First-principles data

crystal	space group	system	method	remark	result
Si₄C₃Ge	Pmc2₁, #26	neutral missing Si atom (VSi) (next to 3 C), vs. pure elements, 32 atoms/cell	SevenNet-0+D3(BJ) (machine-learned potential)	-	E_f 1.45 eV
Rb2InBiI6	R3	-	DFT (PBEsol)	-	E_form -1.05 eV per atom
Ag₂HgGeS₃Te	Cm, #8	-	DFT (r2SCAN)	-	calculated band-gap energy 0.23 eV
(101̄0) IrCo₄Pt surface	P3̄m1, #164	film 9.0 angstroms in thickness	hybrid DFT (HSE06)	-	magnetic moment per atom 1.54 Bohr magnetons per atom
TiAl3-type VPd₃	-	Fe atom occupying a vanadium lattice site (Fe_V), 1 of 8 replaced	PBEsol+DMFT	-	largest long-lived d-shell local moment in the paramagnetic state 2.894 μB; maximum short-time (τ = 0) d-shell moment 3.006 μB
Ta₂V₃W	R3̄m, #166	-	DFT (PBEsol)	-	mean density of states in a window of roughly ±0.4 eV centred on E_F 0.766 states/eV per atom
LiH₂SeI	Pmma, #51	neutral missing Li atom (VLi), vs. pure elements, 40 atoms/cell	PET-OMat-S (machine-learned potential)	-	E_f 2.24 eV
La₃Y₂Sn₃	P6₃/mcm, #193	In atom occupying a Sn lattice site (InSn), 1 of 12 replaced	DFT (r2SCAN)	-	mean density of states in a window of roughly ±0.4 eV centred on E_F 0.865 states/eV per atom
FeAs	-	(001) film, about 9 Å thick	hybrid DFT (HSE06)	not the ground state	mean density of states in a window of roughly ±0.2 eV centred on E_F 0.197 states/eV per atom; spin polarization around the Fermi energy 56.58 %; maximum spin magnetic moment on a single atom 2.885 μB
(112̄0) HgZn₄Te₅ surface	R3m, #160	film 8.7 angstroms in thickness	DFT (r2SCAN)	-	E_vac − E_VBM 5.40 eV
Cd5SeTe4	I-4m2	(100) surface, 4.5 Å film	HSE03	-	EA 3.42 eV
Mg3Ir2PtIn3	P-62m	(10-10) surface, 19.7 Å film	hybrid DFT (HSE06)	-	workfunction 4.10 eV